In3N2P (No. 9), As at the P position, on 1 of 6 sublattice sites
functional: HSE06
remark: doubtful: it includes the strain energy of another functional's geometry
substitution energy: 0.23 eV

Al6C3N2 (No. 166), Pb at the Al position (next to 3 C), on 1 of 18 sublattice sites
functional: MACE-MPA-0 (machine-learned potential)
substitution energy: 4.87 eV

Ti6O (P-31c), Se substituting for O, 1 in 6
functional: r²SCAN
substitution energy: 5.40 eV

wolframite-type ScNbO4 (P2/c), Se substituting for O (next to 1 Nb and 2 Sc), 1 in 16
functional: PBEsol
substitution energy: 5.33 eV

CrSbSe3 (No. 62), Ti at the Cr position, on 1 of 8 sublattice sites
functional: r²SCAN
substitution energy: -0.99 eV

InGa2PAs2 (Cm), S substituting for As (next to 3 Ga and 1 In), 1 in 12
functional: SOGGA
remark: doubtful: it includes the strain energy of another functional's geometry
substitution energy: 0.21 eV

L21 Co2FeSi, Al at the Co position, on 1 of 16 sublattice sites
functional: LDA
remark: doubtful: it includes the strain energy of another functional's geometry
substitution energy: 1.04 eV

Ta2Nb3C2N3 (No. 156), Se at the C position (next to 6 Ta), on 1 of 8 sublattice sites
functional: PBEsol
substitution energy: 1.57 eV

HfTaMn2 (P4/mmm), Sc substituting for Hf, 1 in 8
functional: r²SCAN
substitution energy: 0.68 eV

ScGaAlN3 (Cmc21), Y substituting for Sc, 1 in 4
functional: PBEsol
substitution energy: 0.77 eV

AgAs2 (No. 14), Cd at the Ag position, on 1 of 8 sublattice sites
functional: PBEsol
substitution energy: 0.12 eV

BaScAgS2Se (Cmcm), Cd substituting for Ag, 1 in 6
functional: r²SCAN+rVV10
remark: doubtful
substitution energy: 0.43 eV

LiLa2AuO2Te2 (No. 115), F at the O position (site 2 of 2), on 1 of 8 sublattice sites
functional: r²SCAN+D3(BJ)
substitution energy: 0.65 eV

wakefieldite (YVO4), Lu at the Y position, on 1 of 6 sublattice sites
functional: optB88-vdW
remark: doubtful: it includes the strain energy of another functional's geometry
substitution energy: 0.40 eV

KInBr3 (P-3), Sr substituting for K (9-fold site), 1 in 8
functional: r²SCAN+D3(BJ)-ATM
remark: doubtful: it includes the strain energy of another functional's geometry
substitution energy: -0.80 eV

Y5ScN6 (No. 12), La at the Y position (site 3 of 3), on 1 of 15 sublattice sites
functional: rVV10
remark: doubtful: it includes the strain energy of another functional's geometry
substitution energy: 1.46 eV

K2Cu3Ge5O14 (No. 2), In at the Ge position (site 3 of 3), on 1 of 5 sublattice sites
functional: r²SCAN+rVV10
remark: doubtful
substitution energy: 1.95 eV

ordered CuIn0.75Al0.25Se2 (No. 1), Hg at the In position (site 1 of 3), on 1 of 6 sublattice sites
functional: MACE-MPA-0+D3(BJ) (machine-learned potential)
substitution energy: 0.81 eV

chalcopyrite ZnSnP2 (I-42d), N substituting for P, 1 in 16
functional: HSE06
substitution energy: 1.53 eV

Sb2AsSe2 (No. 12), P at the Sb position (3-fold site), on 1 of 12 sublattice sites
functional: r²SCAN+rVV10
remark: doubtful: it includes the strain energy of another functional's geometry
substitution energy: 0.50 eV

BaMg2AgZn (No. 107), Cd at the Ag position, on 1 of 9 sublattice sites
functional: r²SCAN+SOC
substitution energy: 0.00 eV

Ca2Ga2O5 (No. 46), P at the O position (6-fold site), on 1 of 20 sublattice sites
functional: HSE06
substitution energy: 6.91 eV

Ta3W3Mo (No. 8), Nb at the W position (site 1 of 3), on 1 of 12 sublattice sites
functional: PBEsol
substitution energy: 0.02 eV

ordered Sr0.5Ca0.5Al2O4 (No. 44), N at the O position (site 1 of 3), on 1 of 24 sublattice sites
functional: r²SCAN
substitution energy: 5.47 eV

La2Pd3AuSb4 (No. 21), Pb at the Sb position (site 2 of 3), on 1 of 12 sublattice sites
functional: r²SCAN+SOC
remark: doubtful: it includes the strain energy of another functional's geometry
substitution energy: 0.44 eV

LaAg4Zn (No. 216), Li at the Ag position, on 1 of 16 sublattice sites
functional: r²SCAN
substitution energy: -0.34 eV

ordered inverse spinel Zn2TiO4, As at the Zn position (6-fold site), on 1 of 8 sublattice sites
functional: HSE06
remark: doubtful: the cell isn't fully relaxed
substitution energy: 3.13 eV

PtTe (R-3m), Sn substituting for Te, 1 in 14
functional: rMS-RPBEl
remark: doubtful: it includes the strain energy of another functional's geometry
substitution energy: 0.34 eV

ordered Sc0.25Ga0.25Al0.5N (No. 65), Ge at the Ga position, on 1 of 4 sublattice sites
functional: PBEsol
substitution energy: 1.93 eV

NbV4B6 (No. 65), Fe at the vanadium position (site 2 of 2), on 1 of 16 sublattice sites
functional: HSE06
remark: doubtful: it includes the strain energy of another functional's geometry
substitution energy: 2.08 eV

A15 V3Au, Fe at the Au position, on 1 of 8 sublattice sites
functional: PBEsol
substitution energy: -0.62 eV

monoclinic Nb6C5 (C2/m), In substituting for Nb (site 1 of 2), 1 in 18
functional: SG4
remark: doubtful: it includes the strain energy of another functional's geometry
substitution energy: 4.75 eV